First-principles data

| compound | symmetry | system | method | remark | result |
|---|---|---|---|---|---|
| chalcopyrite AgAlSe2 | - | substitutional phosphorus impurity at the selenium site (PSe), 1 in every 16 substituted | HSE | - | a-axis lattice constant 5.991 angstrom; c lattice constant 10.96 angstrom; average of the 4 shortest interatomic distances from the doping site 2.399 angstrom; relative change in volume per atom -0.874 % |
| LaPdPt4 | P-6m2 | substitutional lithium impurity at the palladium site (LiPd), 1 in every 6 substituted | r2SCAN+SOC | doubtful: it includes the strain energy of another functional's geometry | substitution energy E_sub -0.49 eV |
| AlBa2Te4 | P21/m | neutral aluminum vacancy defect (VAl), simulation box of 28 atoms | optB88-vdW | doubtful | average DOS within approximately ±0.4 eV of the Fermi level 0.724 states/eV per atom |
| ordered In0.625Al0.375As | Pm | neutral antisite indium on the arsenic sublattice (InAs) (site 3 of 8), 32-site supercell, all Δμ = 0 relative to the elemental phases | r²SCAN | doubtful | defect formation energy 2.64 eV |
| SnGe2Si2C | Cm | - | MS2 | - | average DOS within approximately ±0.4 eV of the Fermi level 0.157 states/eV per atom |
| ordered Zr0.75Ti0.25SSe | - | isolated sheet | BLYP | doubtful | electron affinity (EA) 5.02 eV |
| Pd3S | Cmcm | - | r2SCAN+SOC | - | average DOS within approximately ±0.4 eV of the Fermi level 0.504 states/eV per atom |
| MoTa3 | Fm-3m | (110) facet, 4.6 Å slab | EAM (force field) | - | γ_surf 2.07 J/m^2 |
| Zr2Zn3Ga3 | Pmmm | neutral Ga vacancy (next to 2 Ga, 6 Zn and 4 Zr), 32-atom cell, from the pure elements | PET-MAD-S 1.6 (machine-learned potential) | - | defect formation energy 1.68 eV |
| Ag2GeSe4Zn | I-4 | substitutional arsenic impurity at the selenium site (AsSe), 1 in every 16 substituted | AM05 | - | total spin magnetic moment of the cell 0.976 μ_B; maximum local spin moment 0.391 μ_B |
| NaZr3O6 | Cm | - | GGA-PBEsol | - | mean atomic volume 12.7 Å^3/atom |
| ordered Mg1.5Zn0.5Au | P4/mmm | - | SevenNet-0 (machine-learned potential) | - | bulk modulus 71 GPa |
| BiMg3Y4 | R-3m | - | GGA-PBEsol | - | average DOS within approximately ±0.2 eV of the Fermi level 0.774 states/eV per atom |
| ordered Hf0.5Ti0.5PdCuAl | P-4m2 | - | AM05 | - | average DOS within approximately ±0.4 eV of the Fermi level 0.440 states/eV per atom |
| BaSr2Nb2O8 | R3m | - | GGA-PBEsol | - | harmonic average of the effective mass of holes over crystal directions 2.512 m_0 |
| BaCaMg4Au6 | I4/mmm | - | r²SCAN | - | ΔE_f -0.59 eV atom⁻¹ |